Computed values

[PBEsol+DMFT] monoclinic Rh₃Ni₇ (C2/m, monoclinic): max. long-lived d moment (PM state) = 0.257 μB, max. instantaneous d moment = 1.251 μB, quasiparticle mass enhancement factor m*/m_b = 1.748
[HSE06 hybrid DFT] wolframite-type GaTaO₄ (P2/c, monoclinic), +1% equibiaxial strain in (001): electron band mass = 0.85 m₀
[r2SCAN meta-GGA] triclinic Cu₂ZnGeS₂Se₂ (P1, triclinic), constrained to the Cu₂ZnSnS₂Se₂ lattice: nearest-neighbor distance averaged over all atoms = 2.355 Å, ⟨d⟩ from the Ge site to its 4 NNs = 2.371 Å
[PET-OMat-S (machine-learned potential)] Fe4Pt4Ni (I4/mmm): cell volume per atom = 14 Å^3/atom
[HSE06 hybrid DFT] tetragonal Mg₆RuS₆O₂ (I4/mmm, tetragonal): cell volume per atom = 17 Å^3/atom
[r2SCAN meta-GGA] tetragonal LaNiCuSi₂ (P4/nmm, tetragonal), +0.5% equibiaxial strain in (001): a = 4.135 Å, c = 9.699 Å, density = 6.354 g/cm³, nearest-neighbor distance averaged over all atoms = 2.540 Å, shortest bond length from Cu to its first coordination sphere = 2.455 Å, longest Cu bond length in the first coordination shell = 2.455 Å
[PET-OMat-S (machine-learned potential)] Ti4NiAl5 (P4/mmm) (remark: without LO-TO splitting): maximum zone-center phonon frequency (no LO-TO splitting) = 330 cm-1
[r2SCAN meta-GGA] monoclinic Pb₂UP₂O₁₀ (C2/m, monoclinic): ⟨d⟩ from the Pb site to its 12 NNs = 2.956 Å
[TM] rhombohedral Pd₃Cu₂ (R-3m, rhombohedral): cell volume per atom = 13 Å^3/atom
[mBEEF] BaSc2Se4O12 (P-1): hole effective mass (harmonic mean over directions) = 1.897 m₀
[r2SCAN meta-GGA] tetragonal Gd₃Te₂F₄ (I4/mmm, tetragonal): cell volume per atom = 20 Å^3/atom
[HSE06 hybrid DFT] cubic HfRh₃B (Pm-3m, cubic): calculated electronic band gap = 0.0 eV
[r2SCAN meta-GGA] tetragonal Ti₃RuCoCu (I4/mmm, tetragonal), +1.5% equibiaxial strain in (001): N(E) within ~0.4 eV of E_F = 0.753 states/eV per atom, spin polarisation in the vicinity of the Fermi level = 20.72 %, highest spin moment of any atom = 1.484 μB, E_strained − E_unstrained = 3.806 meV per atom, mean in-plane stress (negative in compression) = 2.981 GPa
[DFT (PBEsol)] monoclinic In₃GaP₃Bi (Cm, monoclinic): heat of formation = -0.1 eV per atom
[LDA+U] trigonal PbMn₂F₆ (P-31m, trigonal): highest spin moment of any atom = 4.642 μB
[rev-vdW-DF2] monoclinic AgNbS₃ (P2₁/m, monoclinic): reflectance R at λ = 589 nm = 35.39 %, refractive index at a wavelength of 589 nm = 3.123, optical extinction coefficient at a wavelength of 589 nm = 1.528, refractive index at a wavelength of 193 nm = 1.584, optical extinction coefficient at a wavelength of 193 nm = 1.715